Calculated properties

When Cu₃Ag₃In₂ intermetallic in R3̄m (1/1 superlattice) is calculated with MACE-MPA-0 (machine-learned potential), the volume is 17 Å³ per atom.
We ran DFT (r2SCAN) on Al2 Au2 Hf1 Ni2 Zr1 in P3̄m1 (2/2 superlattice) and found that its formation energy is -0.6 eV per atom.
When As2 Au3 Cs1 K1 Rb1 in R3m (1/1 superlattice) is calculated with DFT (r2SCAN), the theoretical band gap is 1.4 eV.
We ran PET-OMAD-S (machine-learned potential) on Ir₂Pb₃ intermetallic in P3̄m1 and found that its elastic constant C44 is 40.25 GPa, its highest zone-centre vibration of the computed cell is 130.6 cm⁻¹, its Poisson's ratio (Hill average) is 0.397, its longitudinal speed of sound in a polycrystal is 3.024 km/s, its transverse speed of sound in a polycrystal is 1.252 km/s and its elastic Debye temperature is 150.6 K.
When Zr₂PtCo₃Si₄ (zirconium platinum cobalt silicide) in P4̄m2 is calculated with hybrid DFT (HSE06), the theoretical band gap is 0.0 eV.
When VCo₂Si₃ (vanadium cobalt silicide) in R3m is calculated with DFT-PBEsol, the volume is 13 Å³ per atom.
When TaNb₅ intermetallic in P3̄m1 is calculated with DFT (r2SCAN), the density is 9.905 g/cm³, the mean distance to the nearest neighbour is 2.845 Å, the lattice constant a is 4.670 Å, the lattice constant c is 5.729 Å and the mean distance from Nb to its 8 nearest neighbours is 2.860 Å.
We ran MACE-MPA-0 (machine-learned potential) on ordered MoAs₀.₅P₀.₅ in Pmm2 (4/4 superlattice) and found that its formation energy is -0.4 eV per atom.